Computed values

AlN/Ga0.0625Al0.9375N, strained to AlN (10−10) was studied in HSE06 + spin-orbit coupling (remark: this method failed a lab check: barrier for holes), where its valence band offset Ev(AlN) − Ev(Al0.9375Ga0.0625N) equals -0.0503 eV. the interface between NiAl(110) and anti-rutile-type Ti2N(110) was studied in r2SCAN+rVV10, where its ideal work of separation equals 2.90 J/m², its W_adh (upper limit 2 × metal surface energy) equals 2.90 J/m² and its interfacial distance equals 1.76 Å. Within r2SCAN+rVV10, hexagonal Ti3AlC2(0001) deposited on rhombohedral MgTiO3(01-12) (remark: this method failed a lab check: work of separation) is found to have an ideal work of separation of 2.57 J/m². the 2D heterostructure antimonene/WSe2 was studied in HSE06 with r2SCAN's spin-orbit shift, where its theoretical band gap Eg of WSe2 equals 1.72 eV and its theoretical band gap Eg of antimonene equals 1.47 eV.